Simulation summary

- freestanding Hf0.5Zr0.5O2 membrane with (011) faces and 8 cation layers, derived from the polar oIII polymorph (Pca2_1), 3 HF adsorbed for every 37 Å² of each face, alternately stacked Hf and Zr planes, polar direction parallel to c: r2SCAN+rVV10 (remark: not checked against measurements; sensitive to the arrangement of H; the k-mesh can miss a band edge) EA (bulk band edge, positive polar face) 2.28 eV, bulk-based EA of the negatively polarized surface 3.87 eV
- freestanding ZrO2 membrane with (011) faces and 6 cation layers, derived from the polar oIII polymorph (Pca2_1), c-axis polarization, per 38 Å² cell: 1 extra F⁻ on the positive side, 1 F in place of O on the negative side: r2SCAN+rVV10 (remark: not checked against measurements; the k-mesh can miss a band edge) EA (bulk band edge, positive polar face) 4.08 eV, bulk-based EA of the negatively polarized surface 2.22 eV
- a free-standing (010) film of 6 cation layers cut from monoclinic (P21/c) HfO2, with 2 × (O replaced by NH) on each face per 26 Å² cell: one-shot HSE06 on r2SCAN+rVV10 orbitals and geometries (remark: not checked against measurements; sensitive to the arrangement of H; the k-mesh can miss a band edge) electron affinity E_vac − EC (bulk EC, avg. of both faces) 0.78 eV